formula; space group; theory; remark; hole effective mass (harmonic mean over directions) [m_0]
Ca2LaNbO6; I4/m; TASK; doubtful; 1.699